First-principles data

gaseous IrF(CO)2, name: dicarbonylfluoroiridium by ωB97M-V//ωB97X-D3(BJ) → positive-ion energy change on relaxing from the neutral's geometry -0.24 eV, anion energy change on optimisation from the neutral molecule's geometry -0.48 eV
a single Ir adatom at an A step (with a square microfacet), with Ru in every second site of its edge, of Ir(111) by r²SCAN+rVV10 (remark: this method missed its lab check on metal adatoms; the slab's magnetism may be an artefact; the added element's arrangement is assumed) → E$_{ads}$ at the step foot (vs. free atom, negative = bound) -7.136 eV
single gas-phase pair of neutral Sc and Y atoms, ΔE = E$_{pair}$ − ΣE_atom, lowest electronic state identified by scalar-relativistic ωB97M-V (remark: not checked against measurements) → pair interaction energy at an interatomic distance of 0.6 Å 836.1 eV, pair interaction energy at an interatomic distance of 0.7 Å 512.9 eV, pair interaction energy at an interatomic distance of 0.8 Å 320.9 eV, pair interaction energy at an interatomic distance of 0.9 Å 201.9 eV, pair interaction energy at an interatomic distance of 1 Å 131.0 eV, pair interaction energy at an interatomic distance of 1.1 Å 86.00 eV
monoclinic (P21/c) HfO2 with Mg on 9.38% of the cation sites and compensating vacancies on 4.69% of the O sites, stress-free, one quasi-random Hf29Mg3O61 cell by r²SCAN (remark: not checked against measurements) → calculated energy band gap (counting any defect levels) 4.25 eV
gas-phase dissociative electron attachment e⁻ + SiCpF2 → SiF2⁻ + Cp by B2GP-PLYP-D3(BJ)//ωB97X-D3(BJ) (remark: not checked against measurements) → E$_{th}$ (thermochemical, 0 K) 0.83 eV
CHCOH* on Rh(211) by RPBE//rev-vdW-DF2 (remark: the same calculation in rev-vdW-DF2 missed its lab check on binding energies) → harmonic Gibbs free energy of adsorption at 10 Pa and 200 °C -1.35 eV, harmonic Gibbs free energy of adsorption at 10 Pa and 300 °C -1.06 eV, harmonic Gibbs free energy of adsorption at 10 Pa and 400 °C -0.78 eV
the gas-phase ligand exchange TiCpCl3 + Si2H6 → TiHCpCl2 + SiH3SiH2Cl by r²SCAN-D4//ωB97X-D3(BJ) (remark: not checked against measurements) → ΔH‡ (298 K, singlet path, vs. separated reactants) 103.5 kJ mol⁻¹
(2×1) Si(100) with one fluorine atom chemisorbed on each atom of the surface dimers, etch step (*Si)2(*SiF)SiF + MeOH(g) → (*Si)2(*SiF)Si(OCH3) + HF(g) (MeOH replacing F), 1.18 nm² supercell by r²SCAN+rVV10 (remark: its k-points omit Γ, so the gap may be too wide) → vacuum-referenced energy of the slab's lowest unoccupied state after reaction and desorption of any volatile product -4.83 eV
1T-PtS$_2$ monolayer, free-standing, with one top-side S point vacancy and one W atom by RPBE on r²SCAN+rVV10 geometries (remark: the same calculation in r2SCAN+rVV10 missed its lab check; a lower state that displaces an atom of the sheet isn't counted) → E$_{bind}$ at the most favourable binding site, free-atom reference, positive when bound 5.19 eV
4H-SiC(0001) with one OH bonded to every surface silicon atom, etch step (*C)3Si(OH) + HF(g) + H2O(g) → (*C)2SiF(OH) + *CH + H2O(g) (HF breaking the Si-C back bond, with H2O as the proton's relay), 0.98 nm² supercell by r²SCAN+rVV10 (remark: on the hexagonally stacked one of this polytype's two terraces) → vacuum-referenced highest occupied eigenvalue of the slab prior to the step -5.79 eV, lowest unoccupied level of the slab relative to the vacuum level before reaction -3.01 eV, E$_{HOMO}$ − E$_{vac}$ of the slab (after the step, any gaseous product desorbed) -6.00 eV, vacuum-referenced energy of the slab's lowest unoccupied state after reaction and desorption of any volatile product -3.27 eV
anatase TiO$_2$ supercell of 8 formula units with 1 La and 1 V substituting for Ti, stress-free monoclinic cell (Cm), most stable ordering examined, axes of the anatase prototype with a ≤ b, constant-strain values for one domain at 0 K by r²SCAN+rVV10 with PBEsol's Born charges and ε∞ (remark: this method missed its lab check; a very soft mode makes the permittivity uncertain along one axis; functionals disagree over twofold along one direction; functionals give different space groups; the cell is polar, so this may be a frozen ferroelectric's response) → smallest principal component of the static permittivity tensor 21.6, middle eigenvalue of ε$_{static}$ 33.7, static dielectric constant ε$_s$ (largest principal component) 117
gaseous SnMe3Ph⁺, doublet, cation of: trimethyl(phenyl)tin by ωB97X-D3(BJ) → Hirshfeld spin population on the phenyl ligand 0.88